| Crystal | Symmetry | Case | Method | Remark | Result |
|---|---|---|---|---|---|
| a-In–Ga–Zn–O with cation ratio In:Ga:Zn = 1:2:1 | - | O atom (bonded to 3 In and 1 Ga at 2.07 to 2.19 Å), sample 7, generated by quenching, no defect introduced | r²SCAN with semicore states | such values missed their lab check; a learned potential made the glass | quadrupole coupling C_Q of ¹⁷O 2.28 MHz |
| amorphous Ga-Zn-O with Ga:Zn = 2:1 | - | O atom (bonded to 2 Ga and 1 Zn; 2.91 Å from the defect) at an O vacancy (charge 0; the missing O was bonded to 2 Ga and 1 Zn; nearest metals Ga at 1.5 Å, Ga at 1.6 Å, Zn at 3.3 Å, Ga at 3.3 Å and Ga at 3.5 Å) | HSE06 on r²SCAN geometries | such values missed their lab check; a learned potential made the glass | quadrupole coupling C_Q of ¹⁷O 3.34 MHz |
| alpha-alumina | - | nearest-neighbor Mg_Al–Mg_Al pair, charge 0, spin 1, about Ci symmetry, nucleus: O with 4 Al at 1.87 to 2.04 Å, 2.51 Å from the atom with the most spin, mean of 2 alike | PBEsol on HSE06 geometries | - | isotropic ¹⁷O hyperfine coupling a -4.80 MHz; axial ¹⁷O hyperfine coupling b (A∥ = a + 2b) -12.0 MHz; net spin on the atom (in its Voronoi cell) 0.149 electrons |
| clean AlN(10-10) surface | - | ordered monolayer of the phosphonic acid C11H25O4P (R-PO(OH)2 → RPO3H* + H*, R = 11-hydroxyundecyl, H* on a surface anion), grafting density 4.32 molecules/nm², 2 per simulation cell | BEEF-vdW on rev-vdW-DF2 geometries | not checked against measurements; protons moved, so the layer isn't quite the equation's product; the molecules pull a cation off the surface, and may etch it | reaction energy per molecule (from the uncoated surface and the gas, negative if favourable) -6.01 eV |
| alpha-quartz silica | P3₂21 | nearest-neighbor Hf_Si–C_Si pair, charge +1, spin 1/2, about C1 symmetry, nucleus: O with 2 Si at 1.60 to 1.62 Å, 2.52 Å from the atom with the most spin | PBEsol on HSE06 geometries | - | isotropic ¹⁷O hyperfine coupling a -0.66 MHz; axial ¹⁷O hyperfine coupling b (A∥ = a + 2b) -19.4 MHz; quadrupole coupling eQVzz/h of ¹⁷O -4.21 MHz; net spin on the atom (in its Voronoi cell) 0.115 electrons |
| a-In–Ga–Zn–O with cation ratio In:Ga:Zn = 4:1:1 | - | Ga atom (bonded to 4 O; 2.38 Å from the defect) at interstitial H (charge -1; as a hydroxyl; nearest metals Ga at 2.4 Å, In at 2.7 Å, In at 2.7 Å, In at 2.9 Å and In at 3.1 Å) | HSE06 on r²SCAN geometries | such values missed their lab check; a learned potential made the glass; metals trap two of the electrons, and in HSE06 such forms are almost never as stable as charge +1; includes a lasting rearrangement of the glass | quadrupole coupling C_Q of ⁷¹Ga 15.2 MHz |
| freestanding (0001)-oriented α-Al₂O₃ (corundum structure, R-3c) film 7 cation layers thick | - | indexed on a 4.8 × 4.8 × 13.0 Å cell, 2×2 supercell, clean, 1 In substituting for Al per 78 Å² cell in the outermost cation layer | r²SCAN+rVV10 | not checked against measurements | mean effective coordination number of In 3.0; mean bond length of In 1.942 Å; mean Bader charge of In 1.84 e; mean change in the bond vectors far from the dopants 0.00 Å |
| hydroxylated β-Ga2O3(010), with 5.8 terminal OH and 5.8 bridging OH per nm² | - | recoil ejection of H from the surface, outermost H atom with 1 H-O bond to the surface, recoil along the outward surface normal, 1.37 nm² cell, 0 K | r²SCAN molecular dynamics | not checked against measurements; from the kinematics of one elastic head-on hit from behind, so not a sputtering threshold | minimum He ion energy to give the threshold recoil 8.64 eV; minimum Ne ion energy to give the threshold recoil 30.6 eV; minimum Ar ion energy to give the threshold recoil 57.8 eV; minimum Kr ion energy to give the threshold recoil 118 eV; minimum Xe ion energy to give the threshold recoil 184 eV; minimum electron energy to give the threshold recoil 2.55 keV |
| diamond cubic Si | Fd-3m | Pt on Si's site next to interstitial C, net spin 0 μB at charge 0 and 1 μB at charge -1, in a metastable form at charge -1 | DD-r²SCAN | the same atoms are lower as another defect; the spin is unsure; such values missed their lab check | vertical emission energy if radiative (electron capture at charge 0) 0.39 eV; vertical photoionization energy (electron release from charge -1) 0.51 eV; vertical emission energy if radiative (hole capture at charge -1) 0.64 eV; vertical photoionization energy (hole release from charge 0) 0.76 eV |
| surface-hydroxylated m-ZrO₂(-111) (4.5 OH_br/nm²) | - | Br atom (in Br3Zr; bonded to Zr, and to Zr of the surface; accepting an H bond from O) of the adsorbed product of the step O-H* + ZrBr4 → O-ZrBr3* + HBr, at a coverage of 0.75/nm² | PBEsol ΔSCF on r²SCAN+rVV10 geometries | its lab check passed, but had no case like this; the product may have lower forms | core-level Br 3d5/2 binding energy (from the vacuum level of the adsorbate-free surface, calibrated to one measured line) 73.63 eV |
| NiSi | Pnma | randomly placed Pd atoms on Ni sites, 3.1 per 100 lattice sites, or 6% of the Ni sites | DFT (PBEsol) | - | root-mean-square displacement of the atoms from their lattice sites 0.05 Å; largest principal strain against the perfect crystal at equal volume (in any cell, uncertain by up to 2 points) 0.9 % |
| bixbyite indium oxide | Ia-3 | Pt_In defect, S₆ In site, +2 charge, spin-polarized with 1 unpaired electron(s), phonon–carrier scattering neglected | r²SCAN + T-matrix and Boltzmann transport | this method missed its lab check on dopants that give free carriers; the defect's scattering is probably a little low; leaves out scattering by the defect's spin or reorientation; sensitive to a small gap between the defect's levels | lattice thermal conductivity at 300 K (1e17 defects/cm³) 13.4 W/(m K); lattice thermal conductivity at 300 K (1e18 defects/cm³) 13.4 W/(m K); lattice thermal conductivity at 300 K (1e19 defects/cm³) 13.3 W/(m K); lattice thermal conductivity at 300 K (1e20 defects/cm³) 12.3 W/(m K); lattice thermal conductivity at 300 K (1e21 defects/cm³) 8.22 W/(m K) |
| gas-phase oxidative addition Rh(MeCp) + CH4 → RhH(MeCp)(CH3) | - | - | transition-state theory with Eckart tunneling on CCSD(T)//ωB97X-D3(BJ) | the same calculation in ωB97M-V missed its lab check on rates; needs a change of spin, so may be far slower; may be far slower at low pressure; its basis overbinds saddles with such heavy atoms, so the barrier is probably too low | log10 of the rate constant in cm³ molecule⁻¹ s⁻¹ (100 °C, singlet path, high-pressure limit) -11.1; log10 of the rate constant in cm³ molecule⁻¹ s⁻¹ (200 °C, singlet path, high-pressure limit) -11.6; log10 of the rate constant in cm³ molecule⁻¹ s⁻¹ (300 °C, singlet path, high-pressure limit) -11.9; log10 of the rate constant in cm³ molecule⁻¹ s⁻¹ (400 °C, singlet path, high-pressure limit) -12.0 |
| MgO | Fm-3m | Ti on Mg's site next to a vacancy of Mg, charge 0, atom: O with 1 Ti at 2.00 Å and 5 Mg at 2.14 to 2.25 Å, 2.0 Å from the defect | r2SCAN meta-GGA | - | Bader charge of O (ground state) -1.54 e; change in the Bader charge of O (from the perfect crystal) 0.13 e |
| Ru at the Σ13 (320)[001] symmetric tilt grain boundary in fcc Cu | - | substituting for Cu, 1.45 solute atoms per nm² | DFT-LDA | the functionals differ on the solute's moment | magnetic moment of the Ru solute 0.00 μB |
| thermal ALD of Ru on Ru(0001) using Ru(dmbd)(CO)₃ and HCOOH | - | doses: 10 Pa for 2 s then 100 Pa for 10 s, with 5 s purges, dmbd: 2,3-dimethylbutadiene | a mean-field microkinetic model on RPBE//rev-vdW-DF2 (worse than guessing on published processes) | this model missed its lab check; the model has no sink for the precursor's carbon, so any that stays limits growth; self-limited growth, with solid C favoured | net Ru growth per cycle (400 °C) 0.15 atoms/nm² |
| 6-cation-layer rutile (P42/mnm) TiO₂(101) slab in vacuum | - | 2×1 cell, 1 × (3 O replaced by 2 N) on each face per 50 Å² cell | r²SCAN+rVV10 | not checked against measurements | change from the bulk in the spacing between cation layers 1 and 2 (counted from the surface, mean of both faces) -3.6 %; change from the bulk in the spacing between cation layers 2 and 3 (counted from the surface, mean of both faces) -2.2 %; change from the bulk in the spacing between cation layers 3 and 4 (counted from the surface, mean of both faces) 2.2 % |
| clean germanium (001) surface with a 2×1 reconstruction | - | neutral S atom on Ge's site, 1.28 nm² slab cell | rev-vdW-DF2//r²SCAN+rVV10 | r2SCAN+rVV10 missed its lab check; its electronic state is in doubt; may include the trapping of the dopant's carrier | segregation energy from the ninth atomic layer to the third atomic layer (under a dimer row) (negative if favourable) -0.80 eV; segregation energy from the ninth atomic layer to the fourth atomic layer (between the dimer rows) (negative if favourable) -0.26 eV |
| wurtzite GaN | P63mc | In on Ga's site next to Mn on Ga's site, charge +1, spin 3/2, about C1 symmetry, nucleus: N with 1 Mn at 1.88 Å and 3 Ga at 1.99 to 2.01 Å, 1.88 Å from the atom with the most spin | HSE06 hybrid DFT | - | principal ¹⁴N hyperfine value (smallest in size) -0.65 MHz; principal ¹⁴N hyperfine value (middle in size) -2.06 MHz; principal ¹⁴N hyperfine value (largest in size) -8.21 MHz; core-polarization part of the isotropic ¹⁴N hyperfine coupling 1.89 MHz |
| MgZnO₂ | Pmc2₁ | Rh_Mg defect, ordered phase of the alloy | r2SCAN meta-GGA | - | distance from the Rh atom to its nearest neighbour, O (charge +3) 1.86 Å; displacement of the Rh atom from the lattice site (charge +3) 0.37 Å; distance from the Rh atom to its nearest neighbour, O (charge +2) 1.93 Å; displacement of the Rh atom from the lattice site (charge +2) 0.39 Å; distance from the Rh atom to its nearest neighbour, O (charge 0) 2.14 Å; displacement of the Rh atom from the lattice site (charge 0) 0.06 Å |
| amorphous Ga-Zn oxide (Ga:Zn = 5:1) | - | O atom (bonded to 2 Ga and 1 Zn; 3.62 Å from the defect) at an O vacancy (charge +2; the missing O was bonded to 3 Ga; nearest metals Ga at 2.6 Å, Ga at 2.7 Å, Ga at 2.8 Å, Ga at 3.0 Å and Ga at 3.4 Å) | LAK on r²SCAN geometries | such values missed their lab check; a learned potential made the glass | quadrupole coupling C_Q of ¹⁷O 4.23 MHz |
| amorphous In-Ga-O with In:Ga = 1:2 | - | Ga atom (bonded to 5 O at 1.88 to 1.94 Å), sample 4, generated by quenching, no defect introduced | r²SCAN with semicore states | such values missed their lab check; a learned potential made the glass | quadrupole coupling C_Q of ⁷¹Ga 9.4 MHz |
| perovskite polymorph of NaTaO₃ | - | pseudomorphic (111) layer, equibiaxial strain 0%, crystal symmetry P21/c | HSE06 on r²SCAN+rVV10 geometries | not checked against measurements; functionals give different space groups | calculated band gap 4.26 eV |
| an N dangling bond (backed by two Si and one Ga) near the interface of Si3N4 on the polar faces of Al0.25Ga0.75N | - | 1.4 Å into the amorphous Si3N4 from interface 1, the metal face, (0001), of Al0.25Ga0.75N against Si3N4, total charge 0, reaction: N-H + H′2 → N-H′ + HH′ | r2SCAN meta-GGA | one path at one site in one model; not checked against measurements | energy of the initial state relative to the neutral passivated site alone and H2 in the gas 0.46 eV; energy of the final state relative to the neutral passivated site alone and H2 in the gas 0.46 eV |